Computed values

With PET-OMat-S (machine-learned potential), we obtain for Mg2ScZn [P4mm] a ΔHf of -0.1 eV atom⁻¹.